Crystal	Symmetry	Case	experimental value	Method	Remark	Result
RuHf₃N₄	R-3m	-	-	PET-OMat-S (machine-learned potential)	-	volume 11.1 Å³ per atom
Zn₂AgCo	P4/mmm	+0.5% isotropic strain within the (001) plane	-	PET-MAD-S 1.6 (machine-learned potential)	without LO-TO splitting	highest phonon wavenumber at q = 0 (without LO–TO splitting) 238 cm-1
B1 potassium fluoride	-	at p = 2.5 GPa	-	rSCAN	doubtful	hole effective mass mh* harmonically averaged over directions 2.679 m_e
AlB₃N₂P₂	P3m1	-	-	DFT-LDA	-	electron effective mass 0.32 m_e
B2 rubidium iodide	-	-1% isotropic strain within the (001) plane	unstrained RbI (cubic, Fm-3m): density = 3.55 g/cm³ (298 K)	DFT (PBEsol)	-	density 4.348 g/cm3; average distance from each atom to its closest neighbor 3.749 Å; shortest Rb–neighbor distance in the first coordination shell 3.749 Å; maximum distance from Rb to its first-shell neighbors 3.749 Å; strain component in the direction normal to (001) 0.394 %
MnAl (manganese aluminum)	Pm-3m	-	-	r2SCAN meta-GGA	doubtful; without LO-TO splitting	highest phonon wavenumber at q = 0 (without LO–TO splitting) 308 cm-1
Ni₆PtCoSi₄	Pm	+1.6% [010] uniaxial strain	-	DFT (PBE)	-	DOS near EF (about ±0.4 eV) 0.459 states/eV per atom; E_strained − E_unstrained 1.734 meV/atom; uniaxial stress (+ tensile, − compressive) 2.997 GPa
rutile MgF2	P42/mnm	-	optical gap = 11.8 eV (single crystal)	r2SCAN+D3(BJ)	-	calculated bandgap 8.14 eV
Cu₄Nb₂TiTa	P4mm	-	-	r2SCAN meta-GGA	-	DOS near EF (about ±0.2 eV) 0.720 states/eV per atom
BaHfAsBi	R3m	-	-	PET-MAD-S 1.6 (machine-learned potential)	-	bulk modulus 56 GPa
TiZrSi₂	Pmn2₁	under biaxial strain of +2.4% in the (001) plane, other dimensions fixed	-	DFT-LDA	-	DOS near EF (about ±0.2 eV) 0.312 states/eV per atom
rock salt magnesium selenide	-	-	-	DFT (PBEsol)	-	volume 20.2 Å³ per atom